Simulation summary

## MoW₂Ta₂ (I4mm, tetragonal), +3% strain along [100], no Poisson relaxation
GGA-PBEsol results
lowest q = 0 optical phonon frequency ν_opt (minus sign if imaginary): 91.68 cm^-1

## Mn₃Nb₂V (P4/mmm, tetragonal), in the TaNb₂Mn₃ lattice
HSE06 hybrid DFT results
lowest q = 0 optical phonon frequency ν_opt (minus sign if imaginary): 111.8 cm^-1